{"compound": "a-GaZnO (Ga:Zn = 2:1)", "system": "nearest metal to an H on metal at interstitial H (charge -1)", "method": "LAK ΔSCF on r²SCAN geometries", "remark": "not checked against measurements; a learned potential made the glass; without the cell's charged background, about 0.2 eV higher per unit of positive charge; some sites include a lasting rearrangement of the glass; most sites probably have a lower form", "lowest shift in Zn 2p core-electron binding energy (ΔCEBE) among 8 zinc sites, measured from the zinc mean in the defect-free film [eV]": -0.33, "highest Zn 2p core-level shift among 8 Zn sites, relative to the mean Zn 2p binding energy of the defect-free film [eV]": 0.74}
{"compound": "zero-bias junction of w-Al0.67Sc0.33N(0001) with Ti-terminated TiN(111) on both sides", "system": "8 cation planes thick, ordered alloy with zigzag chains of the rarer cation, rock-salt TiN strained to fit the film, abrupt single-domain model, with Hf in place of all the outermost cations at its top interface, polarized away from the top interface", "method": "RPBE on r²SCAN+rVV10 geometries", "remark": "the same calculation in HSE06 missed its lab check; the electrode is strained by up to 5.6%", "electron Schottky barrier height with polarization pointing away from the interface [eV]": 0.65, "electron Schottky barrier height with polarization pointing toward the interface [eV]": 1.66, "φBp at the interface where P points from the electrode into the film [eV]": 2.43, "Φp (P pointing toward the interface) [eV]": 1.42}
{"compound": "NiAl", "space_group": "Pm-3m", "system": "Ca on Ni's site", "method": "PBEsol on r²SCAN geometries", "remark": "not checked against measurements; may not be converged with the cell's size", "heat of solution of calcium (references: bulk Ca and bulk Ni) [eV]": 3.92}
{"compound": "fluorine-terminated bixbyite-type In2O3(111) with a F surface density of 3.4 nm⁻²", "system": "reaction In* + 3 F* + 2 H2O(g) → In vacancy + InF(OH)2(g) + 2 HF(g) at a top In atom (originally bonded to 3 O and 3 F), 1.78 nm² cell", "method": "ωB97M-V//r²SCAN+rVV10", "remark": "r2SCAN+rVV10 missed its lab check on which materials etch", "net reaction energy per atom removed [eV]": 7.18}